DFT results

With HSE06 (relaxed in HSE06), we obtain for an O vacancy with one H inside, in amorphous InGaO (cation ratio In:Ga = 3:1) (remark: a learned potential made the glass; not checked against measurements) a standard deviation over sites of the reaction energy per H for filling the vacancy from H2 gas, charge state 0 empty and +1 filled, Fermi level at the CBM of 0.23 eV and a standard deviation over sites of the reaction energy per H for filling the vacancy from H2 gas, charge state +2 empty and +1 filled, Fermi level at the CBM of 0.48 eV.
Calculations on the bond scission of adsorbed CHCHCH that gives C2H2* and CH* on Si-terminated MoSi2(112) with the tetragonal crystal structure with harmonic transition-state theory on r2SCAN+rVV10//rev-vdW-DF2 (remark: the same calculation in rev-vdW-DF2 missed its lab check on barriers; the surface itself rearranges) yield a log₁₀ of the forward rate constant k_f (s⁻¹) at 200 °C of 1.0, a log₁₀ of the forward rate constant k_f (s⁻¹) at 300 °C of 3.1, a log₁₀ of the forward rate constant k_f (s⁻¹) at 400 °C of 4.5 and a log10 of the reverse rate constant in s⁻¹ at 300 °C, per site at unit coverages of 0.1.
With rev-vdW-DF2, we obtain for Rh_6 adsorbed on TMS-functionalized α-cristobalite SiO2(101) (2.4 O-TMS and 2.4 OH groups per nm²) (most stable cluster geometry obtained, surface reaction not included) (remark: the same calculation in r2SCAN+rVV10 missed its lab check; may include a change of the surface itself; an atom lies within the surface; rests on an intact structure that is metastable against reacting with the surface) an energy to split into supported clusters of 4 and 2 atoms of 3.12 eV and an energy to split into supported clusters of 3 and 3 atoms of 4.00 eV.
With optB86b-vdW on r2SCAN geometries, we obtain for Mo impurity in zirconium nitride (ZrN) [#225] (element-rich limits at μ_i = μ_i(pure element) or where a vacancy formation energy reaches zero, other compounds neglected) (remark: not checked against measurements) an equilibrium activation energy for diffusion by the interstitial mechanism, relative to its most stable site (Zr-rich limit) of 8.34 eV and an equilibrium activation energy for diffusion by the interstitial mechanism, relative to its most stable site (N-rich limit) of 11.16 eV.
Calculations on an O atom (of a hydroxyl; neighbours Ga at 1.98 Å (which has 4 O), In at 2.32 Å (5 O); H at 0.962 Å; 0.96 Å from the defect) at interstitial H (charge -1; as a hydroxyl; nearest metals Ga at 2.6 Å, In at 2.9 Å, In at 3.0 Å, Ga at 3.8 Å and Zn at 3.8 Å) in low-density amorphous InGaZnO4 (4.75 g/cm³) with HSE06 ΔSCF on r2SCAN geometries (remark: a learned potential made the glass; metals trap two of the electrons, and in HSE06 such forms are almost never as stable as charge +1; without the cell's charged background, about 0.2 eV higher per unit of positive charge) yield an O 1s XPS binding energy shift vs. the mean over O atoms in the defect-free film of 0.46 eV.
Calculations on the surface reaction SiH3SiH2SiH2(a) → SiH3SiH2(a) + SiH2(a) over Si-terminated IrSi(011) (axes b < a < c) with harmonic transition-state theory on RPBE//rev-vdW-DF2 (remark: an adsorbate has partly split; a lower path, on which other bonds change too, may exist) yield a log₁₀ of the forward rate constant k_f (s⁻¹) at 200 °C of 6.1, a log₁₀ of the forward rate constant k_f (s⁻¹) at 300 °C of 7.4, a log₁₀ of the forward rate constant k_f (s⁻¹) at 400 °C of 8.4 and a log10 of the reverse rate constant in s⁻¹ at 300 °C, per site at unit coverages of -1.2.
With LAK on r2SCAN geometries, we obtain for an In atom (bonded to 7 O at 2.15 to 2.40 Å) in amorphous indium gallium zinc oxide with an atomic ratio of In:Ga:Zn = 4:2:3 (no defects, quench #3) (remark: such values missed their lab check, which had only other elements; a learned potential made the glass) an indium-115 quadrupolar coupling C_Q of -121 MHz.
With DFT (PBEsol), we obtain for Cu [Fm-3m] (in tension along [210], other stresses relaxed) a Cauchy stress at 10% tensile strain of 5.45 GPa.